Computed values

According to LC-ωPBE, Si dangling bond with two Si and one O back bonds near the interface of Si(001) with a HfO2/SiO2 stack (0.6 Å into the Si from interface 1, the upper (001) face of Si against SiO2, total charge 0, reaction: Si• + HCl → Si-Cl + H) (remark: one path at one site in one model; the released atom ends up bonded, not free; not checked against measurements) has a formation energy of the initial state from the neutral dangling bond and gas-phase HCl of 0.77 eV, a TS energy referenced to the separated reactants, neutral dangling bond and gas-phase HCl of 1.46 eV and a total-energy change from separated reactants to separated products of 0.58 eV.
According to r2SCAN, three-coordinated Si defect (2 × Si, 1 × O neighbors) near the interface of Si(001) with SiO2 (1.2 Å into the Si from interface 1, total charge 0, reaction: Si• + HCl → Si-Cl + H) (remark: one path at one site in one model; the released atom ends up bonded, not free; an end point may not be fully relaxed; the path dips below its start; not checked against measurements) has a formation energy of the initial state from the neutral dangling bond and gas-phase HCl of 0.32 eV.